Simulation summary

Cs2Cd2I5Br (I4/mmm) was studied in HSE06 (remark: doubtful: it includes the strain energy of another functional's geometry), where its enthalpy of mixing ΔH$_{mix}$ from the Pm$\bar{3}$m end members CsCdBr$_{3}$ and CsCdI$_{3}$ equals 5.507 meV atom⁻¹.